First-principles data

Ni3Bi2Se2 [I213], P_Se center, sublattice concentration 1/8 / SevenNet-l3i5 (machine-learned potential) / substitution energy: -0.2 eV